Simulation summary

Within Boltzmann equation in r²SCAN+U+rVV10, monoclinic VBrF₂ (C2/m) (temperature: 300) is found to have an average phonon linewidth-to-frequency ratio at room temperature from r2SCAN+U+vdW of 3.3 % and a relative contribution of phonon coherences to the lattice thermal conductivity at room temperature (BTE, r2SCAN+U) of 4.88 %.
V2BrClF4 (P2/m) (temperature: 300) was studied in Boltzmann equation in r²SCAN+U+rVV10, where its average phonon linewidth-to-frequency ratio at room temperature from r2SCAN+U+vdW equals 3.2 % and its relative contribution of phonon coherences to the lattice thermal conductivity at room temperature (BTE, r2SCAN+U) equals 8.87 %.